NaCl-type magnesium selenide / HSE06 hybrid DFT / theoretical bandgap energy: 2.7 eV; vs measured: MgSe (zinc blende, F-43m): band gap = 4.05 eV (300 K)
NaCl-type cesium hydride / DFT-LDA / theoretical bandgap energy: 1.7 eV; vs measured: band gap = 4.4 eV (at zero pressure)
ordered BeSe₀.₁₂₅S₀.₈₇₅ [No. 216] / r2SCAN+D4 / theoretical bandgap energy: 3.2 eV
PbSe₂Sr [No. 123] / HSE06@PBE / theoretical bandgap energy: 1.2 eV
ordered Mg₀.₅Cd₀.₅ [No. 51] / DFT (PBEsol) / theoretical bandgap energy: 0.0 eV
zinc blende aluminium phosphide, under biaxial strain of -0.8% in the (110) plane / r2SCAN+D3(BJ) / theoretical bandgap energy: 1.8 eV; vs measured: unstrained AlP (zincblende, F-43m): band gap = 2.45 eV (298 K, indirect)
TaRhW2 [P4/mmm] / DFT-LDA / theoretical bandgap energy: 0.0 eV
ordered Ga₀.₅Al₀.₅N [No. 123], +1.5% uniaxial deformation along [110] / LDA (VWN) / theoretical bandgap energy: 0.9 eV